| formula | symmetry | case | functional | remark | result |
|---|---|---|---|---|---|
| La2SnO5 | Pnma | holes | r2SCAN + SOC | The holes are so heavy that they may hop rather than move in bands, which the calculation assumes | S at carrier concentration 1e+18 cm⁻³ and T = 900 K 850 uV/K; S at carrier concentration 1e+19 cm⁻³ and T = 900 K 652 uV/K; S at carrier concentration 1e+20 cm⁻³ and T = 900 K 454 uV/K; S at carrier concentration 1e+21 cm⁻³ and T = 900 K 256 uV/K |
| huntite CaMg$_{3}$(CO$_{3}$)$_{4}$ | - | conduction electrons | HSE06 + SOC | - | peak relaxation-time-normalized power factor at 300 K 8.8 ×10¹⁰ W/(m K² s); peak relaxation-time-normalized power factor at 600 K 18 ×10¹⁰ W/(m K² s); peak relaxation-time-normalized power factor at 900 K 25 ×10¹⁰ W/(m K² s) |
| tetragonal Ba$_{2}$Zn$_{2}$SbAsF$_{2}$ | P4mm | - | r²SCAN | - | one-dimensional rms displacement of Ba atoms at 0 K 0.039 Å; one-dimensional rms displacement of Zn atoms at 0 K 0.051 Å; one-dimensional rms displacement of Sb atoms at 0 K 0.040 Å; one-dimensional rms displacement of As atoms at 0 K 0.046 Å; one-dimensional rms displacement of F atoms at 0 K 0.066 Å |
| monoclinic lithium hafnate | C2/c | conduction electrons | HSE06 + SOC | - | maximum S²σ/τ at 300 K for abs(S) ≥ 100 μV/K 5.1 ×10¹⁰ W/(m K² s) |
| Ca2Cu | Pnma | - | r²SCAN | - | electron-phonon coupling strength 0.18; percentage of the electron-phonon coupling constant λ from the three lowest branches 25 %; superconducting transition temperature 0.00 K; superconducting critical temperature T$_{c}$ (anisotropic calculation) 0.00 K; phonon-enhanced Sommerfeld coefficient 5.5 mJ/(K² mol of formula units); total DOS at the Fermi level (both spins) 0.66 per eV per atom |
| Zr3TaC4 | Cmmm | - | r²SCAN | - | maximum phonon frequency 708 cm⁻¹; phonon band centre 375 cm⁻¹; θ$_{D}$ (from mean phonon frequency) 719 K; largest phonon band gap 109 cm⁻¹; zero-point energy (ZPE) 69.7 meV per atom; specific isochoric heat capacity c$_{v}$ at T = 298 K 0.296 kJ/(kg K) |
| cubic zinc(II) selenide | - | - | r²SCAN | - | hole Fröhlich mass 0.64 m_e; m$_{e}$* (Fröhlich model) 0.13 m_e |
| triclinic Ti$_{2}$VO$_{3}$(PO$_{4}$) | P1 | - | r2SCAN+U and HSE06 | signs depend on the cell's orientation | piezoelectric coefficient d$_{11}$ 1.1 pC/N; piezoelectric coefficient d$_{12}$ -2.5 pC/N; piezoelectric coefficient d$_{13}$ 1.0 pC/N; piezoelectric coefficient d$_{14}$ -0.6 pC/N; piezoelectric coefficient d$_{15}$ 6.2 pC/N; piezoelectric coefficient d$_{16}$ 5.9 pC/N |
| Mg3TeO6 | R3 | - | r²SCAN | - | specific isochoric heat capacity c$_{v}$ at T = 298 K 0.603 kJ/(kg K) |
| Al5O6(BO3) | Cmc21 | - | r²SCAN | - | static dielectric constant 6.5 |
| hexagonal rubidium arsenide | P6$_{3}$/mmc | conduction electrons | r2SCAN + SOC | The undoped crystal's own electrons and holes change the coefficient by 10 μV/K or more up to 10¹⁸ per cm³ at 300 K, up to 10¹⁹ at 600 K and up to 10¹⁹ at 900 K, and the second set's often at heavier doping and lower temperature too. Those values hang on the gap, and on giving electrons and holes the same relaxation time. r2SCAN usually makes a gap too narrow. HSE06 gives these bands a gap of 0.39 eV | S at carrier concentration 1e+18 cm⁻³ and T = 600 K -146 uV/K; S at carrier concentration 1e+19 cm⁻³ and T = 600 K -136 uV/K; S at carrier concentration 1e+20 cm⁻³ and T = 600 K -60 uV/K |
| orthorhombic sodium ytterbium cadmium antimonide (Na$_{2}$YbCdSb$_{2}$) | Pmc2$_{1}$ | conduction electrons | r2SCAN + SOC | The undoped crystal's own electrons and holes change the coefficient by 10 μV/K or more up to 10²⁰ per cm³ at 300 K, up to 10²⁰ at 600 K and up to 10²¹ at 900 K, and the second set's often at heavier doping and lower temperature too. Those values hang on the overlap, and on giving electrons and holes the same relaxation time. r2SCAN can close a real gap. HSE06 gives these bands a gap of 0.68 eV | peak relaxation-time-normalized power factor at 300 K 12 ×10¹⁰ W/(m K² s); peak relaxation-time-normalized power factor at 600 K 32 ×10¹⁰ W/(m K² s); peak relaxation-time-normalized power factor at 900 K 54 ×10¹⁰ W/(m K² s) |
| orthorhombic SrYO(BO$_{3}$) | Pnma | p-type conduction | r2SCAN + SOC | - | S at carrier concentration 1e+18 cm⁻³ and T = 300 K 720 uV/K; S at carrier concentration 1e+19 cm⁻³ and T = 300 K 522 uV/K; S at carrier concentration 1e+20 cm⁻³ and T = 300 K 325 uV/K; S at carrier concentration 1e+21 cm⁻³ and T = 300 K 134 uV/K |
| tetragonal aluminum molybdenum oxide (Al$_{2}$MoO$_{6}$) | P4$_{2}$/mnm | - | r²SCAN | - | nearest-neighbour bond length d(Al–O) 1.87 Å; nearest-neighbour bond length d(Mo–O) 1.90 Å |
| tetradymite-type Bi2Te2Se | R-3m | electrons | r2SCAN + SOC | The undoped crystal's own electrons and holes change the coefficient by 10 μV/K or more up to 10¹⁸ per cm³ at 300 K, up to 10¹⁹ at 600 K and up to 10²⁰ at 900 K, and the second set's often at heavier doping and lower temperature too. Those values hang on the gap, and on giving electrons and holes the same relaxation time. r2SCAN usually makes a gap too narrow. HSE06 gives these bands a gap of 0.27 eV | S at carrier concentration 1e+18 cm⁻³ and T = 600 K -43 uV/K; S at carrier concentration 1e+19 cm⁻³ and T = 600 K -167 uV/K; S at carrier concentration 1e+20 cm⁻³ and T = 600 K -97 uV/K |
| ZrNiSi | Pnma | electrons | HSE06 + SOC | - | S at carrier concentration 1e+18 cm⁻³ and T = 900 K -40 uV/K; S at carrier concentration 1e+19 cm⁻³ and T = 900 K -41 uV/K; S at carrier concentration 1e+20 cm⁻³ and T = 900 K -48 uV/K; S at carrier concentration 1e+21 cm⁻³ and T = 900 K -85 uV/K |